DFT results

An In atom (bonded to 6 O; 3.57 Å from the defect) at interstitial H (charge -1; as H on metal; nearest metals Zn at 1.7 Å, In at 1.8 Å, Ga at 3.0 Å, Zn at 3.0 Å and Ga at 3.5 Å) in amorphous phase of InGaZnO₄ (270 K/ps quench) was studied in r2SCAN (remark: not checked against measurements; a learned potential made the glass; usually not the lowest form at this charge; without the cell's charged background, about 0.2 eV higher per unit of positive charge; with the core hole its sign may differ), where its initial-state indium 1s core-electron binding energy minus its mean value in the film without defects equals 0.09 eV and its change in the atom's initial-state In 1s binding energy on introducing the defect equals -0.01 eV.